Ge3Zn5O8 in Pm was studied in PBE, where its calculated min. direct gap equals 1.714 eV.